Calculated properties

r²SCAN predicts that trigonal K2Pb2Ti2O7 in P-3 has an average Bader volume per K atom of 20.2 Å^3, an average Bader volume per Pb atom of 29.8 Å^3, an average Bader volume per Ti atom of 8.6 Å^3 and an average Bader volume per O atom of 18.2 Å^3. r²SCAN predicts that Ca5Pd2Sn in I4/mcm has an average Bader volume per Ca atom of 16.9 Å^3, an average Bader volume per Pd atom of 38.6 Å^3 and an average Bader volume per Sn atom of 61.9 Å^3.